Calculated properties

According to HISS, Sn at the Zr position in monoclinic ZrO2 (P21/c) (net spin 1 μB at charge -1 and 0 μB at charge -2) (remark: one charge is never the lowest (negative U); such values missed their lab check) has a vertical emission energy if radiative (electron capture at charge -1) of 0.17 eV and a vertical photoionization energy (electron release from charge -2) of 2.59 eV. According to DD-r2SCAN, the Ti vacancy in anatase TiO2 (net spin 1 μB at charge -1 and 0 μB at charge -2, in a metastable form at charge -1) (remark: one charge is never the lowest (negative U); the host also self-traps holes; such values missed their lab check) has a vertical emission energy if radiative (hole capture at charge -2) of 0.31 eV and a vertical photoionization energy (hole release from charge -1) of 3.88 eV. According to DD-r2SCAN, Rh on Hf's site in HfZrO4 (Pc) (net spin 1 μB at charge 0 and 0 μB at charge -1) (remark: such values missed their lab check) has a vertical emission energy if radiative (electron capture at charge 0) of 3.13 eV and a vertical photoionization energy (electron release from charge -1) of 4.98 eV. At the DD-r2SCAN level, Ta at the Hf position adjacent to Ba at the Hf position in m-HfO2 (net spin 1 μB at charge 0 and 0 μB at charge -1, in a metastable form at charge -1) (remark: one charge is never the lowest (negative U); the host also self-traps holes; such values missed their lab check) shows a vertical emission energy if radiative (hole capture at charge -1) of 0.56 eV and a vertical photoionization energy (hole release from charge 0) of 3.58 eV. At the HSE06 level, a B-vacancy complex in cubic diamond (C) (net spin 0 μB at charge +1 and 1 μB at charge 0) (remark: such energies were too low in their lab check) shows a vertical emission energy if radiative (electron capture at charge +1) of 4.32 eV, a vertical photoionization energy (electron release from charge 0) of 4.55 eV, a vertical emission energy if radiative (hole capture at charge 0) of 0.75 eV and a vertical photoionization energy (hole release from charge +1) of 0.97 eV. At the HSE06 level, Pb at the Ga position in β-Ga2O3 (C2/m) (on the Ga site with 6 O neighbours at a mean 2.00 Å, net spin 1 μB at charge 0 and 0 μB at charge -1) (remark: one charge is never the lowest (negative U); the host also self-traps holes; such energies were too low in their lab check) shows a vertical emission energy if radiative (hole capture at charge -1) of 2.26 eV. According to DD-r2SCAN, vanadium at the Si position adjacent to Cl at the C position in 4H-SiC (P63mc) (on the quasi-cubic site of C and the quasi-cubic site of Si, net spin 2 μB at charge +2 and 3 μB at charge +1) (remark: the spin is unsure; such values missed their lab check) has a vertical emission energy if radiative (electron capture at charge +2) of 0.75 eV, a vertical photoionization energy (electron release from charge +1) of 1.90 eV, a vertical emission energy if radiative (hole capture at charge +1) of 1.60 eV and a vertical photoionization energy (hole release from charge +2) of 2.75 eV. At the r2SCAN level, interstitial Si adjacent to Ge at a substitutional site in diamond cubic Si (net spin 1 μB at charge +1 and 0 μB at charge 0, in a metastable form at charge +1) (remark: it has rearranged away from the named sites; one charge is never the lowest (negative U); such energies were too low in their lab check) shows a vertical emission energy if radiative (electron capture at charge +1) of 0.33 eV and a vertical photoionization energy (hole release from charge +1) of 0.44 eV.